First-principles data

Within LC-ωPBE, SnGeS2Se2 [P3m1] (remark: doubtful) is found to have a computed widest gap in the density of states around EF of 5.141 eV and a computed HOMO-LUMO gap of 5.141 eV.

Within DFT (PBEsol), a thin (10-10)-oriented layer of ScCoGe (scandium cobalt germanide) (≈11-Å-thick layer with the outermost Sc substituted by Ti, indices in the ordered crystal's lattice basis) is found to have a nearest-neighbor distance averaged over all atoms of 2.495 Å, a vertical height h between the lowest and highest atoms of 9.636 Å and a nearest-neighbour distance from a substitution site to the rest of the slab of 2.496 Å.

Within DFT (PBEsol), the intermetallic PtAg2(001) surface [P2/m] (12.3 Å slab) is found to have a surface energy γ of 1.4 J m⁻².

intermetallic Co4Pd3Ni3 [P3m1] was studied in SevenNet-l3i5 (machine-learned potential), where its heat of formation equals 0.1 eV atom⁻¹.

Within optPBE-vdW, a Sn_Zn center in intermetallic Ir2Zn2Ga [P4/mbm] (1/12 substitution) (remark: doubtful: it includes the strain energy of another functional's geometry) is found to have a substitutional energy of 0.6 eV.

Within DFT (PBEsol), the intermetallic ZrNi2Al5(100) surface [I4/mmm] (6.0 Å slab) is found to have a surface energy γ of 1.9 J m⁻².

The (100) surface of Pb4SnS5 (lead tin sulfide) [I4/m] (9.3 Å slab) was studied in DFT (PBEsol) (remark: doubtful: the cells may differ in a second way, such as a distortion that only some of them made, so their differences needn't come from the stated change), where its electron affinity χ equals 3.6 eV.

A Ta_Sc center in intermetallic LaSc2In3 [P4/mmm] (1/8 substitution) was studied in DFT (PBEsol), where its cell length a equals 3.557 Å, its length of lattice vector c equals 11.26 Å, its mean distance between the dopant and its 14 nearest neighbours equals 3.245 Å and its ΔV/V (per-atom volumes) equals -1.375 %.

Within DFT (r2SCAN), Lu substituting for Ta in β-TaNO [P21/c] (12.5% Lu) is found to have a cell length a of 5.058 Å, a unit-cell parameter b of 5.107 Å, a length of lattice vector c of 5.163 Å, a mean distance between the dopant and its 7 nearest neighbours of 2.258 Å and a ΔV/V (per-atom volumes) of 2.942 %.

MgSnP2O8 [C2/m] was studied in HSEsol, where its computed widest gap in the density of states around EF equals 4.857 eV and its computed HOMO-LUMO gap equals 4.857 eV.

Within MACE-MPA-0 (machine-learned potential), the (10-11) surface of CdPbO3 (cadmium lead oxide) [R-3] (9.3 Å slab) is found to have a surface energy γ of 0.9 J m⁻².

the intermetallic Cu3In(100) surface [I4/mmm] (7.6 Å slab) was studied in hybrid DFT (HSE06), where its computed E_gap equals 0.0 eV.